Task: estimate the r2SCAN+rVV10 result for polar orthorhombic (Pca21) HfO2 with Ce on 6.25% of the cation sites ((001) film at -3% biaxial strain, one quasi-random Hf30Ce2O64 cell, uniform polarization reversal through the tetragonal structure).
Answer: average displacement of the anions with respect to the cations 0.595 Å and path-averaged dynamical charge of the anion -2.05 e

Q: What does r2SCAN+rVV10 give for polar orthorhombic (Pca21) HfO2 with Sr on 3.12% of the cation sites and compensating vacancies on 1.56% of the O sites ((111) film at +2% biaxial strain, one quasi-random Hf31SrO63 cell, uniform polarization reversal through the tetragonal structure) (remark: the tetragonal structure is no minimum here, so the path may pass by others)?
A: The average displacement of the anions with respect to the cations is 0.490 Å and the path-averaged dynamical charge of the anion is -1.94 e.